TiTaSi2 (space group Immm), (100) surface, 8.9 Å film by PW91 (remark: doubtful: it includes the strain energy of another functional's geometry) -> surface energy 2.0 J/m2
GeSiCSn (space group P3m1), B substituting for C, under -3% of biaxial strain in the (0001) plane (on the ordered crystal's own axes), 25% B by r2SCAN -> density of states within about 0.4 eV of the Fermi level 0.097 states/eV per atom
Mg6ZnO7 (space group C2/m), Sb substituting for Mg (site 3 of 3), 1 in 18 by mBJ -> computed widest gap near the Fermi level 1.682 eV, computed gap between filled and empty levels 1.291 eV
ordered Ga<sub>0.2</sub>Al<sub>0.8</sub>N (100) surface (space group C2/m, monoclinic), film thickness 12.6 Å by PBE -> work function 5.1 eV
ZrTiN2O (space group Cc) by PBE -> lowest optical phonon at the zone centre (negative if imaginary) 146.8 cm⁻¹
Cs2 I1 N1 O8 (space group I-4m2, tetragonal) by PBE -> lattice constant a 5.913 Å, density 3.350 g/cm³, mean distance to the nearest neighbour 1.873 Å, mean distance from Cs to its 4 nearest neighbours 3.282 Å
Pt-Ni compound PtNi<sub>3</sub>, slab model of the (111) surface, around 8 angstroms thick, outermost platinum swapped out for aluminum by PBE -> work function 5.0 eV
C1 Si1 (10-10) surface (space group P6<sub>3</sub>/mmc, hexagonal), film thickness 5.0 Å by PBEsol -> surface energy 2.9 J/m2; vs measured: C1 Si1 (phase not stated): mean surface energy 2.8 J/m² (ceramic)